First-principles data

Si(100)-(2×1) surface with every surface dimer terminated by one Cl per atom, etch step (*Ge)SiCl3 + *Si-Cl → *Ge-*Si + SiCl4(g), where the two that stay were already bonded before the step (SiCl4 leaving, with a neighbour's Cl; once the site has reacted with 2 Cl2; Ge in place of two of the site's Si neighbours), surface unit cell of 1.18 nm² | r2SCAN+rVV10 (remark: not checked against measurements; includes the strain of a crowded layer) | surface reaction energy before product desorption -0.80 eV